We ran r²SCAN-L on a Mn dopant on a Fe site in LaFeCN (P4/nmm, no. 129) (1 out of 8) and found that its D(E) averaged from about 0.4 eV below to about 0.4 eV above E_F is 0.391 states/eV per atom, its degree of spin polarisation around E_F is -15.55 %, its total spin magnetic moment of the cell is 10.57 μB and its maximum spin magnetic moment on a single atom is 1.919 μB.
When a Li dopant on an Au site in TiAu₂ (I4/mmm, no. 139) (1 out of 18) is calculated with r2SCAN, the D(E) averaged from about 0.4 eV below to about 0.4 eV above E_F is 0.528 states/eV per atom, the degree of spin polarisation around E_F is 42.38 %, the total spin magnetic moment of the cell is 5.051 μB and the maximum spin magnetic moment on a single atom is 0.511 μB.
When a Ni dopant on a Pt site in Rh₇Pt (Fm-3m, no. 225) (1 out of 4) is calculated with r2SCAN, the D(E) averaged from about 0.4 eV below to about 0.4 eV above E_F is 1.385 states/eV per atom.
We ran r2SCAN on a Re dopant on a Mn site in SrMnP (P4/nmm, no. 129) (1 out of 8) (remark: doubtful) and found that its D(E) averaged from about 0.4 eV below to about 0.4 eV above E_F is 0.510 states/eV per atom, its degree of spin polarisation around E_F is -21.07 %, its total spin magnetic moment of the cell is 15.8 μB and its maximum spin magnetic moment on a single atom is 3.240 μB.
When Al substituting for B in W2FeB2 (P4/mbm) (1 in 12) is calculated with PBEsol, the D(E) averaged from about 0.4 eV below to about 0.4 eV above E_F is 0.542 states/eV per atom, the degree of spin polarisation around E_F is -29.15 %, the total spin magnetic moment of the cell is 9.668 μB and the maximum spin magnetic moment on a single atom is 1.587 μB.
When a neutral Ag interstitial in Ca3Pd7Ag2 (C2/m) (36-atom cell) is calculated with r²SCAN+SOC, the D(E) averaged from about 0.4 eV below to about 0.4 eV above E_F is 0.401 states/eV per atom.
We ran r2SCAN on a neutral Ir vacancy in CuIrCl6 (C2/m) (32-atom cell) and found that its D(E) averaged from about 0.4 eV below to about 0.4 eV above E_F is 0.588 states/eV per atom, its degree of spin polarisation around E_F is -59.23 %, its total spin magnetic moment of the cell is 6.965 μB and its maximum spin magnetic moment on a single atom is 0.668 μB.
When a Ga dopant on a Pt site (6-fold site) in LaPt₄Ni (P-31m, no. 162) (1 out of 24) is calculated with PBEsol, the D(E) averaged from about 0.4 eV below to about 0.4 eV above E_F is 0.753 states/eV per atom.